DFT results

W5RuPt4 [P4/mmm] by PET-OMAD-S (machine-learned potential) -> bulk modulus 305 GPa
CaAlF6 [Fm-3m] by SevenNet-0 (machine-learned potential) -> bulk modulus 56 GPa